Calculated properties

[SevenNet-0 (machine-learned potential)] trigonal Rh3Si2 (P-3m1), neutral helium interstitial, -1% biaxial (0001) strain, 30-atom supercell, Si-rich conditions: formation energy E_f = 0.51 eV
[GGA-PBEsol] tetragonal YPt2Si2 (P4/nmm), neutral platinum vacancy (5-fold site), 30-site supercell, all Δμ = 0 relative to the elemental phases (remark: doubtful): formation energy E_f = 3.11 eV
[PET-OMat-S+D3(BJ) (machine-learned potential)] tetragonal NaKCl2 (P4/mmm), neutral chlorine vacancy (next to 4 K and 2 Na), 32-site supercell, all Δμ = 0 relative to the elemental phases: formation energy E_f = 4.56 eV
[r²SCAN] orthorhombic MgZn3O4 (Amm2), neutral zinc vacancy (site 2 of 2), 32-site supercell, all Δμ = 0 relative to the elemental phases: formation energy E_f = 6.14 eV
[r²SCAN+D3(BJ)-ATM] ScAlN2 (C2/m), neutral Al-on-Sc antisite (site 1 of 2), 24-atom cell, from the pure elements: formation energy E_f = 1.46 eV
[GGA-PBEsol] monoclinic Sn2Ge3Se3Te2 (Cm), neutral tellurium on the tin site (6-fold site), 30-site supercell, all Δμ = 0 relative to the elemental phases: formation energy E_f = 1.62 eV
[PBEsol+D3] trigonal InGa4AlN6 (P3m1), neutral indium on the gallium site (site 3 of 4), 36-site supercell, all Δμ = 0 relative to the elemental phases (remark: doubtful: it includes the strain energy of another functional's geometry): formation energy E_f = 1.16 eV
[PBEsol+D3(BJ)] monoclinic potassium tetrachloroaurate(III) (P2_1/c), neutral native gold interstitial, 24-site supercell, all Δμ = 0 relative to the elemental phases (remark: doubtful: it includes the strain energy of another functional's geometry): formation energy E_f = 1.01 eV